First-principles data

Co₃NiMn₄ [#229] was studied in mBEEF, where its magnetic moment equals 2.20 μB/atom.

YTiP₂ [#166] was studied in PBEsol, where its elastic Debye temperature equals 498.9 K.